Computed values

[HISS] Cu2Sn3Pb (Pn-3m): calculated band gap = 0.00 eV
[r2SCAN] hexagonal AlLa₆Te₂ (P6̄2m, #189): formation energy = -0.88 eV per atom
[r2SCAN] tetragonal IrMgSrGe₂ (I4̄m2, #119), silicon on the germanium site, 1/10 substitution: density of states within about 0.4 eV of the Fermi level = 0.523 states/eV per atom
[HSE06] trigonal Ni₂Pt₇(112̄0) (P3̄1m, #162), film thickness 9.4 Å: calculated band gap = 0.00 eV
[rVV10] monoclinic CoMnO₄ (C2/m, #12) (remark: doubtful): volume = 10.2 Å³ per atom
[r2SCAN+rVV10] A-site-ordered perovskite Al₄Mn₃YO₁₂ (remark: not the ground state): largest spin moment on one atom = 3.761 μB
[sX-LDA] La2LuScO6 (P3m1): calculated band gap = 5.07 eV
[vdW-DF-C09] tetragonal Ta₂HfSi₂ (P4/mbm, #127): calculated band gap = 0.00 eV
[HISS+SOC] tetragonal PdPt₂Ti₂(1 0 0) (P4/mbm, #127), film thickness 3.6 Å: calculated band gap = 0.00 eV
[r2SCAN] rhombohedral ReCsF₆ (R3̄, #148), bromine on the fluorine site, 1/18 substitution: net spin moment of the cell = 6 μB, largest spin moment on one atom = 1.658 μB
[HSE06] monoclinic Ti₂Ga₂O₇ (P2₁/c, #14), neutral titanium vacancy, simulation box of 44 atoms: calculated widest gap near the Fermi level = 2.208 eV, calculated gap between filled and empty levels = 1.206 eV, net spin moment of the cell = 2 μB, largest spin moment on one atom = 0.601 μB
[HISS] hexagonal Au₄LaBa(112̄0) (P6/mmm, #191), film thickness 7.1 Å (remark: doubtful): work function = 3.43 eV
[PET-OMat-S (machine-learned potential)] Mg5MnPt6 (Immm), (001) surface, 12.4 Å film: surface energy = 1.33 J/m²
[PBEsol] UFe2CSi (Cmcm), (100) surface, 3.7 Å film: mean distance to the nearest neighbour = 1.981 Å, distance between the film's outermost nuclei = 2.644 Å, shortest distance between two atoms = 1.754 Å
[HSE06] SnSc₂MgO₆, (101̄0) surface slab, film thickness ~9 Å, plane indexed on the ordered lattice, Ga replacing the outermost Sc atoms: calculated band gap = 2.34 eV
[r2SCAN] monoclinic PtCa₂Ge₂ (C2/m, #12), lead on the germanium site (4-fold site), 1/12 substitution: lattice constant a = 10.74 Å, lattice constant b = 4.415 Å, lattice constant c = 10.58 Å, mean distance from the doped site to its 4 nearest neighbours = 2.819 Å, change in volume per atom = 2.154 %